β-Si3N4, O–P complex (O(i)–P(Si)), net spin 1 μB at charge 0 and 0 μB at charge -1 by r2SCAN (remark: it has rearranged away from the named sites; such barriers missed their lab check, and real ones can be far lower) → classical capture barrier from the configuration-coordinate curves (electron capture at charge 0) 2.35 eV, Marcus capture barrier (hole capture at charge -1) 0.02 eV
theta-Al2O3 (C2/m), Mg on Al's site, on the Al site with 6 O neighbours at a mean 1.93 Å, net spin 2 μB at charge +1 and 1 μB at charge 0 by HISS (remark: from an extrapolated curve; such barriers missed their lab check, and real ones can be far lower) → classical capture barrier from the configuration-coordinate curves (hole capture at charge 0) 0.09 eV, Marcus capture barrier (hole capture at charge 0) 0.09 eV
monoclinic HfO2 (P21/c), Ba on Hf's site next to a vacancy of O, on the O site with 3 Hf neighbours at a mean 2.08 Å, net spin 0 μB at charge +2 and 1 μB at charge +1 by HSE06 (remark: one charge is never the lowest (negative U); one vibration describes it poorly; the host also self-traps holes; such barriers missed their lab check, and real ones can be far lower) → classical capture barrier from the configuration-coordinate curves (hole capture at charge +1) 0.46 eV
rutile TiO2, Ti-site Au, net spin 0 μB at charge -1 and 1 μB at charge -2 by HSE06 (remark: depends on the cell's size; a lower state was found; from an extrapolated curve; such barriers missed their lab check, and real ones can be far lower) → classical capture barrier from the configuration-coordinate curves (electron capture at charge -1) 0.00 eV